First-principles data

a-InGaZnO4 at a low density of 4.75 g/cm³, Ga atom (bonded to 4 O; 2.94 Å from the defect) at an O vacancy (charge 0; the missing O was bonded to 1 In, 2 Ga and 1 Zn; nearest metals Ga at 1.6 Å, In at 2.1 Å, Ga at 2.2 Å, Zn at 2.5 Å and Ga at 2.9 Å) / LAK on r2SCAN geometries (remark: such values missed their lab check; a learned potential made the glass) / quadrupole coupling C_Q of ⁷¹Ga -15.2 MHz
non-crystalline Ga-Zn oxide of metal composition Ga:Zn = 1:2, Ga atom (bonded to 5 O; 3.73 Å from the defect) at an O vacancy (charge 0; the missing O was bonded to 2 Ga and 1 Zn; nearest metals Ga at 1.5 Å, Ga at 1.6 Å, Zn at 2.0 Å, Zn at 2.7 Å and Zn at 3.6 Å) / HSE06 on r2SCAN geometries (remark: such values missed their lab check; a learned potential made the glass; the sign means little, as η is near 1) / quadrupole coupling C_Q of ⁷¹Ga 31.8 MHz
In-Ga-Zn oxide (amorphous, 2:1:2 metal atomic ratio), Ga atom (bonded to 4 O at 1.83 to 1.88 Å), undefected host, quenched structure no. 2 / DFT (r2SCAN) (remark: such values missed their lab check; a learned potential made the glass) / quadrupole coupling C_Q of ⁷¹Ga 22.1 MHz / field-gradient asymmetry η 0.03
In-Ga-Zn oxide (amorphous, 2:3:1 metal atomic ratio), Ga atom (bonded to 5 O at 1.85 to 2.15 Å), undefected host, quenched structure no. 2 / DFT (r2SCAN) (remark: such values missed their lab check; a learned potential made the glass) / quadrupole coupling C_Q of ⁷¹Ga -20.0 MHz / field-gradient asymmetry η 0.30
amorphous Ga2O3, Ga atom (bonded to 5 O at 1.92 to 1.99 Å) (the lower in coupling of 2 such), defect-free, quenched sample 2 / r2SCAN with semicore states (remark: such values missed their lab check; a learned potential made the glass) / quadrupole coupling C_Q of ⁷¹Ga -14.9 MHz
non-crystalline In-Ga oxide of metal composition In:Ga = 1:1, Ga atom (bonded to 5 O at 1.86 to 2.22 Å), undefected host, quenched structure no. 4 / HSE06 on r2SCAN geometries (remark: such values missed their lab check; a learned potential made the glass) / quadrupole coupling C_Q of ⁷¹Ga -19.8 MHz
In-Ga-Zn oxide (amorphous, 1:3:2 metal atomic ratio), Ga atom (bonded to 4 O; 3.74 Å from the defect) at an O vacancy holding one H (charge -1; as H on metal; the missing O was bonded to 1 In, 1 Ga and 2 Zn; nearest metals Zn at 1.4 Å, Ga at 1.6 Å, Zn at 2.3 Å, In at 2.4 Å and Ga at 3.4 Å) / DFT (r2SCAN) (remark: such values missed their lab check; a learned potential made the glass; it may ionize in a larger cell; metals trap two of the electrons, and in HSE06 such forms are almost never as stable as charge +1) / quadrupole coupling C_Q of ⁷¹Ga -10.8 MHz / field-gradient asymmetry η 0.84
amorphous In-Ga-Zn oxide (In:Ga:Zn = 1:1:2), Ga atom (bonded to 5 O; 3.99 Å from the defect) at an O vacancy (charge 0; the missing O was bonded to 1 Ga and 2 Zn; nearest metals Ga at 1.5 Å, Zn at 1.6 Å, Zn at 2.0 Å, Zn at 3.5 Å and Zn at 3.6 Å) / DFT (r2SCAN) (remark: such values missed their lab check; a learned potential made the glass) / quadrupole coupling C_Q of ⁷¹Ga -21.2 MHz / field-gradient asymmetry η 0.63
In-Ga-Zn oxide (amorphous, 1:4:1 metal atomic ratio), Ga atom (bonded to 5 O; 2.45 Å from the defect) at interstitial H (charge -1; as H on metal; nearest metals Ga at 1.6 Å, Ga at 2.5 Å, In at 2.7 Å, Ga at 2.9 Å and Ga at 3.4 Å) / LAK on r2SCAN geometries (remark: such values missed their lab check; a learned potential made the glass; usually not the lowest form at this charge) / quadrupole coupling C_Q of ⁷¹Ga -19.5 MHz
non-crystalline In-Ga oxide of metal composition In:Ga = 1:5, Ga atom (bonded to 4 O; 3.10 Å from the defect) at an O vacancy holding one H (charge -1; as H on metal; the missing O was bonded to 3 Ga; nearest metals Ga at 1.6 Å, In at 1.8 Å, Ga at 2.1 Å, Ga at 3.1 Å and Ga at 3.4 Å) / LAK on r2SCAN geometries (remark: such values missed their lab check; a learned potential made the glass; metals trap two of the electrons, and in HSE06 such forms are almost never as stable as charge +1; the sign means little, as η is near 1) / quadrupole coupling C_Q of ⁷¹Ga 22.8 MHz
non-crystalline In-Ga oxide of metal composition In:Ga = 2:1, Ga atom (bonded to 4 O; to 5 O without the defect; 3.22 Å from the defect) at an O vacancy holding one H (charge -1; as H on metal; the missing O was bonded to 2 In and 1 Ga; nearest metals In at 1.8 Å, In at 2.2 Å, Ga at 2.9 Å, Ga at 3.2 Å and Ga at 3.2 Å) / HSE06 on r2SCAN geometries (remark: such values missed their lab check; a learned potential made the glass; it may ionize in a larger cell; metals trap two of the electrons, and in HSE06 such forms are almost never as stable as charge +1; the sign means little, as η is near 1) / quadrupole coupling C_Q of ⁷¹Ga -18.6 MHz
amorphous In-Ga oxide (In:Ga = 1:2), Ga atom (bonded to 5 O at 1.88 to 1.98 Å), defect-free, quenched sample 2 / HSE06 on r2SCAN geometries (remark: such values missed their lab check; a learned potential made the glass) / quadrupole coupling C_Q of ⁷¹Ga -19.6 MHz
In-Ga-Zn oxide (amorphous, 2:1:1 metal atomic ratio), Ga atom (bonded to 4 O; 3.66 Å from the defect) at an O vacancy holding one H (charge +1; as H on metal; the missing O was bonded to 1 In, 1 Ga and 1 Zn; nearest metals Zn at 1.7 Å, In at 2.1 Å, Ga at 2.5 Å, Ga at 3.0 Å and Zn at 3.6 Å) / LAK on r2SCAN geometries (remark: such values missed their lab check; a learned potential made the glass; includes a lasting rearrangement of the glass) / quadrupole coupling C_Q of ⁷¹Ga -18.6 MHz
non-crystalline Ga-Zn oxide of metal composition Ga:Zn = 5:1, Ga atom (bonded to 4 O; 3.09 Å from the defect) at an O vacancy (charge +2; the missing O was bonded to 2 Ga and 1 Zn; nearest metals Ga at 2.0 Å, Zn at 2.4 Å, Ga at 2.9 Å, Ga at 3.0 Å and Ga at 3.1 Å) / LAK on r2SCAN geometries (remark: such values missed their lab check; a learned potential made the glass; includes a lasting rearrangement of the glass) / quadrupole coupling C_Q of ⁷¹Ga 18.6 MHz
amorphous Ga-Zn oxide (Ga:Zn = 2:1), Ga atom (bonded to 4 O at 1.80 to 1.94 Å), defect-free, quenched sample 2 / DFT (r2SCAN) (remark: such values missed their lab check; a learned potential made the glass) / quadrupole coupling C_Q of ⁷¹Ga -27.7 MHz / field-gradient asymmetry η 0.79
non-crystalline Ga-Zn oxide of metal composition Ga:Zn = 1:1, Ga atom (bonded to 4 O; 2.97 Å from the defect) at an O vacancy holding one H (charge +1; as H on metal; the missing O was bonded to 2 Ga and 2 Zn; nearest metals Zn at 1.8 Å, Zn at 2.0 Å, Ga at 2.5 Å, Zn at 3.0 Å and Ga at 3.0 Å) / DFT (r2SCAN) (remark: such values missed their lab check; a learned potential made the glass) / quadrupole coupling C_Q of ⁷¹Ga 28.3 MHz / field-gradient asymmetry η 0.57